Ge(100)-(2×1):Cl with one Cl per dimer Ge atom, recoil ejection of Ge from the surface, outward normal kick, Ge site with 4 Ge-Ge bonds to the surface, 3.28 Å down from the uppermost atom, 1.28 nm² surface cell at 0 K
functional: r2SCAN molecular dynamics
remark: this method missed its lab check on differences between elements' cohesive energies; it probably has to squeeze past another atom; from the kinematics of one elastic head-on hit from behind, so not a sputtering threshold
minimum He ion energy needed to transfer the threshold recoil energy: 51.3 eV
minimum Ne ion energy needed to transfer the threshold recoil energy: 14.9 eV
minimum Ar ion energy needed to transfer the threshold recoil energy: 11.1 eV
minimum Kr ion energy needed to transfer the threshold recoil energy: 10.2 eV
minimum Xe ion energy needed to transfer the threshold recoil energy: 11.1 eV
electron energy at which the maximum energy transfer T<sub>max</sub> equals the threshold recoil energy: 266 keV

aqueous conversion of [Sn(C5H7O2)(OH)(H2O)] (distorted seesaw, singlet, ligand bound by 2 carbonyl O) to [Sn(C5H7O2)(OH)] (trigonal pyramidal, singlet, ligand bound by 2 carbonyl O), balanced by liquid water; ligand, in any protonation state: acetylacetonate
functional: ωB97M-V/SMD//B3LYP-D4 with no outer waters
remark: not checked against measurements
standard Gibbs energy difference (products − reactants) at 25 °C: -9.8 kJ/mol

rutile-type TiO<sub>2</sub> with 1 In and 1 P substituted on the Ti sublattice per 16-formula-unit cell, minimum-energy arrangement among those tried, cell and ions relaxed to zero stress, Cm, a ≤ b along the undistorted rutile axes, single-domain state, fixed cell, 0 K
functional: r2SCAN+rVV10 with PBEsol's Born charges and ε∞
remark: this method missed its lab check; the cell is polar, so this may be a frozen ferroelectric's response; undoped rutile TiO2 comes out much too soft
min. principal dielectric constant (static): 113
second-largest eigenvalue of the total (electronic + ionic) dielectric tensor: 143
largest principal static dielectric constant: 367

β-Si<sub>3</sub>N<sub>4</sub>(0001) (6.0 NH<sub>2</sub>, 6.0 NH per nm²) after NH<sub>2</sub> → F exchange at 4.0 per nm², one impact of a neutral 25 eV Ar atom, incident along the normal, aimed at a point 0.1 Å from the highest Si atom, on a line that passes 0.54 Å from H 0.8 Å above the top and 0.95 Å from N at the top, slab at 0 K
functional: r2SCAN molecular dynamics
remark: not checked against measurements; the total energy wasn't well conserved; one trajectory, not a mean
kinetic energy retained by the reflected argon: 4.14 eV
scattered Ar energy normalized to its incident energy: 16.6 %

β-ZrF4(100), ligand transfer F* + AlCl(CH3)2 → CH3* + AlFCl(CH3), which hands CH3 to a top Zr atom (originally bonded to 6 F; already with 1 CH3 in place of as many F), 1.54 nm² cell
functional: r2SCAN+rVV10
remark: not checked against measurements; the product has a lower form
reaction energy from the separated reactants to the separated products: 0.92 eV
ΔE<sub>des</sub> of the gaseous product: 1.81 eV

0.25 ML O(fcc)/Ir(111)-(2×2), I atom (in I3Ti; bonded to Ti, and to Ir of the surface; one of 2 alike) of reacted TiI4 (split into I3Ti (on Ir and O) and I (on Ir)), surface coverage 0.98 nm⁻²
functional: PBEsol ΔSCF on r2SCAN+rVV10 geometries
remark: its lab check passed, but had no case like this; other products may be lower
I 3d5/2 binding energy (referenced to the Fermi level, calibrated to one measured line): 619.04 eV

clean θ-TaN(0001) (Ta-terminated), ordered monolayer of the carboxylic acid C13H26O2 (R-COOH → RCOO* + ½ H2, R = dodecyl)
functional: rev-vdW-DF2
remark: this kind of calculation missed its lab check; at one density or more, a carboxylate has bent over, and binds through its carbon too
surface coverage that minimizes the energy per molecule (out of 3.84, 4.48 and 5.38): 3.84 molecules/nm²

(110) surface of tungsten with a 2×1 superstructure of oxygen in threefold hollows at half-monolayer coverage, C atom (in CH2O; bonded to H and O, and to W of the surface) of reacted HCOOH (split into CH2O (on W) and O (on W)), surface coverage 0.88 nm⁻²
functional: r2SCAN ΔSCF on r2SCAN+rVV10 geometries
remark: its lab check passed, but had no case like this; other products may be lower
C 1s binding energy (referenced to the Fermi level, calibrated to one measured line): 284.29 eV

wurtzite GaN (P6<sub>3</sub>mc, #186), complex formed by Ca replacing Ga and P replacing N, charge 0, spin 1/2, about C3v symmetry, nucleus: Ga with 4 N at 1.94 to 1.95 Å, 4.48 Å from the atom with the most spin, mean of 6 alike
functional: DD-PBE0 on HSE06 geometries
remark: the isotropic part lacks core polarization
isotropic hf interaction constant a of ⁶⁹Ga: -6.93 MHz
axial hyperfine coupling constant b of ⁶⁹Ga (with A∥ = a + 2b): 1.21 MHz

I-adsorbed InP(110) (θ = 12.2 I/nm², initially adsorbate-free surface), reaction 1/2 I2(g) → I(surface), surface unit cell of 1.47 nm²
functional: HSE06//r2SCAN+rVV10
remark: r2SCAN+rVV10 missed its lab check on metals; a lower structure may exist; a rebuilt layer, which a real surface needn't reach
avg. reaction energy, zero to current coverage: -0.65 eV
average reaction energy from 10.9 per nm² to this coverage: -0.08 eV

rutile SnO<sub>2</sub> (P4<sub>2</sub>/mnm, #136), Pt replacing Sn, lowest-energy configuration for each charge state
functional: HSE
remark: not checked against measurements
formation energy change ΔE<sub>form</sub> of the defect in charge state 0 for a -1.5% hydrostatic change in cell volume: -76 meV
formation energy change ΔE<sub>form</sub> of the defect in charge state 0 for a +1.5% hydrostatic change in cell volume: 74 meV
formation enthalpy change of the defect in charge state 0 with -2% equibiaxial strain in the (001) plane: -148 meV
formation enthalpy change of the defect in charge state 0 with +2% equibiaxial strain in the (001) plane: 143 meV
formation energy change ΔE<sub>form</sub> of the defect in charge state 0 (uniaxial stress ∥ [100], -1% strain): -16 meV
formation energy change ΔE<sub>form</sub> of the defect in charge state 0 (uniaxial stress ∥ [100], +1% strain): 15 meV

gas-phase ligand-exchange reaction SiHCl<sub>3</sub> + BBr<sub>3</sub> → SiHBrCl<sub>2</sub> + BBr<sub>2</sub>Cl
functional: ωB97M-V//ωB97X-D3(BJ)
remark: not checked against measurements
ΔH<sub>r</sub>(T = 298 K): -4.9 kJ/mol
Gibbs free energy of reaction at 100 °C and 1 bar: -11.8 kJ/mol
Gibbs free energy of reaction at 200 °C and 1 bar: -13.6 kJ/mol
Gibbs free energy of reaction at 300 °C and 1 bar: -15.5 kJ/mol
Gibbs free energy of reaction at 400 °C and 1 bar: -17.3 kJ/mol

H:Si<sub>0.5</sub>Ge<sub>0.5</sub>(100)-2×1 with both atoms of every dimer singly H-terminated, band of the symmetric N-C stretch of CH3 bonded to N (3 modes per cell) at the reacting site after the step Si-H* + Hf(NMe2)4 → Si-Hf(NMe2)3* + HNMe2, 1.2 nm² supercell
functional: GGA-PBEsol
remark: not checked against measurements; one random arrangement of the alloy; the product may have lower forms; rough, from few k-points
total in-plane IR intensity per cell (both components added): 350 km/mol

Ru<sub>2</sub>Al<sub>3</sub> intermetallic (I4/mmm, #139), vacancy-mediated migration of Ag, Al sublattice, paired with V_Al, rich limits at the elemental references or the onset of spontaneous vacancy formation, other compounds not considered
functional: optB86b-vdW on r2SCAN geometries
remark: the same calculation in r2SCAN missed its lab check; an upper bound; diffusion in real samples may be far faster
Ru-rich activation energy for diffusion via equilibrium vacancies: 2.66 eV
Al-rich activation energy for diffusion via equilibrium vacancies: 3.78 eV

intermediate in the aqueous cleavage of the Si-O bond of SiF-O at a corner of the cube Si8O12, whose other corners bear H (a cluster model of SiO2) by water, 3 further explicit waters, in pure water, associative path; at this point: adduct
functional: B3LYP-D4/C-PCM
Si–O(leaving group) distance: 1.692 Å

hydroxylated β-Ga<sub>2</sub>O<sub>3</sub>(010) (5.8 terminal + 5.8 bridging OH per nm²) with adsorbed N<sub>2</sub>, intact molecule, surface coverage 0.73 nm^-2
functional: r2SCAN+rVV10
surface deformation energy: 0.01 eV
deformation energy of the adsorbate: 0.00 eV
interaction energy of the deformed adsorbate and surface: -0.21 eV
E<sub>c</sub>^nl contribution to E<sub>ads</sub>: -0.12 eV
ΔZPVE upon adsorption: 0.02 eV
maximum adsorbate vibrational wavenumber (harmonic approximation): 2422 cm⁻¹